First-principles data

Ti$_{6}$SeO$_{5}$ [P-62m], (10-10)-plane biaxial strain: -1% by GFN1-xTB (tight binding) → lowest zone-center optical phonon frequency (negative if imaginary) -50.63 cm⁻¹
CuZnIn$_{2}$ intermetallic [P6$_{3}$/mmc], in the IrZnIn$_{2}$ lattice by HSEsol → theoretical E$_{gap}$ 0.0 eV
LaScSe2 [P4/mmm], on the lattice of YScSe2 by r2SCAN → theoretical E$_{gap}$ 0.0 eV
TiAlO3 [R-3, rhombohedral], (0001) plane strained biaxially by -0.5% by PBEsol → lowest zone-center optical phonon frequency (negative if imaginary) 56.17 cm⁻¹
CsTlSnCl$_{5}$Br [Imm2] by HSE06 → E$_{form}$ -1.3 eV/atom
ZnTaPt$_{2}$ intermetallic [Pmm2] by r2SCAN → E$_{form}$ -0.6 eV/atom
LaY$_{3}$Sb$_{2}$Se$_{2}$ [Pm], (100)-plane biaxial strain: -1% by r2SCAN → DOS near E$_{F}$ (about ±0.2 eV) 0.397 states/eV per atom, strain energy per atom 1.816 meV per atom, direction-averaged in-plane stress σ$_{ip}$ (positive for tension) -1.037 GPa
Hf$_{2}$NbRh$_{6}$Zn$_{3}$ intermetallic [Immm], -2.25% strain along [010], no Poisson relaxation by MACE-MPA-0 (machine-learned potential) (remark: without LO-TO splitting) → highest phonon wavenumber at q = 0 (without LO–TO splitting) 218 cm⁻¹
Cd$_{3}$Sc$_{3}$As$_{3}$Se$_{2}$S [Cm] by PBEsol (remark: doubtful: it relaxed to a cell whose proportions differ from the given one's by over 8%) → average high-frequency dielectric constant 8.014, polarization-averaged long-wavelength refractive index 2.831
Sr$_{4}$SnSi$_{2}$GeO$_{12}$ [P1] by PBEsol → average high-frequency dielectric constant 3.238, polarization-averaged long-wavelength refractive index 1.800
GeSi$_{2}$ [I-4m2], (001)-plane biaxial strain: -1% by r2SCAN → theoretical E$_{g}$ (direct) 0.839 eV
Zn$_{4}$SeTe$_{3}$ [R3m] by HSE06 → theoretical E$_{gap}$ 1.6 eV